According to r2SCAN+D3(BJ), a neutral At vacancy in AlSeAt in C2/m (36-atom cell) has a net spin magnetisation per cell of 1 Bohr magnetons and a highest spin moment of any atom of 0.212 Bohr magnetons. According to DFT (PBEsol), a substitutional Ce impurity at the Ba site in K2NiF4-type Ba2ZrO4 (substituted fraction x = 1/10) (remark: doubtful: the moment doesn't fit the electron count, so bands are partly filled on this k-mesh) has a net spin magnetisation per cell of 1.11 Bohr magnetons and a highest spin moment of any atom of 0.910 Bohr magnetons. At the r2SCAN meta-GGA level, a neutral Ga vacancy in GaAl3PAs3 in P3m1, trigonal (32 atoms/cell) (remark: doubtful: the moment doesn't fit the electron count, so bands are partly filled on this k-mesh) shows a net spin magnetisation per cell of 1.115 Bohr magnetons and a highest spin moment of any atom of 0.279 Bohr magnetons. According to r2SCAN meta-GGA, a substitutional Ta impurity at the Sn site in chalcopyrite zinc tin arsenide (substituted fraction x = 1/8) has a net spin magnetisation per cell of 1 Bohr magnetons and a highest spin moment of any atom of 0.560 Bohr magnetons. At the r2SCAN+SOC level, a substitutional Ru impurity at the Gd site in hexagonal gadolinium oxide in P-3m1, trigonal (substituted fraction x = 1/12) (remark: doubtful) shows a net spin magnetisation per cell of 77.67 Bohr magnetons, a highest spin moment of any atom of 6.735 Bohr magnetons and a largest single-atom μ_orb (magnitude) of 0.317 Bohr magnetons. According to DFT (PBEsol), neutral H in an interstitial position in MnZn2O3 in Cc, monoclinic (36 atoms/cell) (remark: doubtful: it relaxed to a cell whose proportions differ from the given one's by over 8%) has a net spin magnetisation per cell of 0.028 Bohr magnetons and a highest spin moment of any atom of 3.889 Bohr magnetons. According to DD-r2SCANH, neutral interstitial Hg in CdHg4Zn3Te8 in Cmm2, orthorhombic (32 atoms/cell) (remark: doubtful) has a net spin magnetisation per cell of 0.000 Bohr magnetons. At the r2SCAN meta-GGA level, Si substituting for P in LaPO4 in P6222 (1 in 6) shows a net spin magnetisation per cell of 1 Bohr magnetons and a highest spin moment of any atom of 0.182 Bohr magnetons. According to DFT (PBEsol), S substituting for N (site 2 of 2) in Ti4AlN3 in P63/mmc (4.17% S) (remark: doubtful: the moment doesn't fit the electron count, so bands are partly filled on this k-mesh) has a net spin magnetisation per cell of 0.552 Bohr magnetons and a highest spin moment of any atom of 0.037 Bohr magnetons. According to DFT (PBEsol), a substitutional Pt impurity at the Na site (site 1 of 2) in Na2Li2NpO5 in Cm, monoclinic (substituted fraction x = 1/8) has a net spin magnetisation per cell of 5 Bohr magnetons and a highest spin moment of any atom of 1.143 Bohr magnetons. According to DFT (PBEsol), a substitutional N impurity at the O site (site 2 of 3) in KLaTi2O6 in P4/mmm, tetragonal (16.7% N substitution) has a net spin magnetisation per cell of 1 Bohr magnetons and a highest spin moment of any atom of 0.477 Bohr magnetons. At the r2SCAN meta-GGA level, a substitutional Cl impurity at the O site (2-fold site) in MnHfAs2O8 in I-4m2, tetragonal (substituted fraction x = 1/24) (remark: not the ground state) shows a net spin magnetisation per cell of 14 Bohr magnetons and a highest spin moment of any atom of 4.415 Bohr magnetons. At the HSE06 hybrid DFT level, a neutral Sc-on-Co antisite defect in Sc3CoZn2 in P4/mmm, tetragonal (24 atoms/cell) (remark: doubtful) shows a net spin magnetisation per cell of 0.499 Bohr magnetons. According to r2SCAN meta-GGA, a substitutional Al impurity at the Mn site in alpha-PbO2-type manganese(II) fluoride (substituted fraction x = 1/8) (remark: doubtful: the moment doesn't fit the electron count, so bands are partly filled on this k-mesh) has a net spin magnetisation per cell of 4.966 Bohr magnetons and a highest spin moment of any atom of 4.398 Bohr magnetons. According to MGGAC, a substitutional Mn impurity at the vanadium site (10-fold site) in SrV3O7 in Pmmn, orthorhombic (substituted fraction x = 1/12) (remark: doubtful: the run may have ended in a false, metastable or unconverged electronic or spin state) has a net spin magnetisation per cell of 12.04 Bohr magnetons and a highest spin moment of any atom of 1.055 Bohr magnetons. At the DFT-LDA level, a substitutional Bi impurity at the Ca site in calcium oxide (CaO) (substituted fraction x = 1/16) (remark: doubtful: the moment doesn't fit the electron count, so bands are partly filled on this k-mesh) shows a net spin magnetisation per cell of 0.853 Bohr magnetons and a highest spin moment of any atom of 0.297 Bohr magnetons. At the optB88-vdW level, a neutral Ge vacancy (site 2 of 3) in SiGe in P-6m2, hexagonal (36 atoms/cell) (remark: doubtful: the moment doesn't fit the electron count, so bands are partly filled on this k-mesh) shows a net spin magnetisation per cell of 0.749 Bohr magnetons and a highest spin moment of any atom of 0.134 Bohr magnetons. At the r2SCAN+rVV10 level, Ta substituting for Ge in GeBi2Te4 in R-3m (1 in 4) shows a net spin magnetisation per cell of 3 Bohr magnetons and a highest spin moment of any atom of 1.738 Bohr magnetons. According to AM05, a substitutional Sb impurity at the Si site (6-fold site) in Fe3Al2Si3 in P-1, triclinic (substituted fraction x = 1/12) has a net spin magnetisation per cell of 0.987 Bohr magnetons and a highest spin moment of any atom of 0.341 Bohr magnetons. At the r2SCAN meta-GGA level, a neutral S vacancy in plutonium(III) oxysulfide (Pu2O2S) in P-3m1, trigonal (30 atoms/cell) shows a net spin magnetisation per cell of 62 Bohr magnetons and a highest spin moment of any atom of 5.063 Bohr magnetons. According to DFT (PBEsol), Cd substituting for Ti in Sn2TiO4 in P42/mbc (1 in 4) (remark: doubtful) has a net spin magnetisation per cell of 0.329 Bohr magnetons and a highest spin moment of any atom of 0.016 Bohr magnetons. According to DFT-LDA, a substitutional Se impurity at the Cl site (site 1 of 2) in Li6NCl3 in P-3m1, trigonal (substituted fraction x = 1/12) (remark: doubtful: the moment doesn't fit the electron count, so bands are partly filled on this k-mesh) has a net spin magnetisation per cell of 0.556 Bohr magnetons and a highest spin moment of any atom of 0.048 Bohr magnetons. According to DFT (PBEsol), a substitutional As impurity at the Se site (site 2 of 2) in RbKLi2Se2 in P4mm, tetragonal (substituted fraction x = 1/8) has a net spin magnetisation per cell of 1 Bohr magnetons and a highest spin moment of any atom of 0.422 Bohr magnetons. According to r2SCAN meta-GGA, Cr substituting for Ti in rock-salt TiN in Fm-3m (1 in 16) (remark: doubtful) has a net spin magnetisation per cell of 2.818 Bohr magnetons.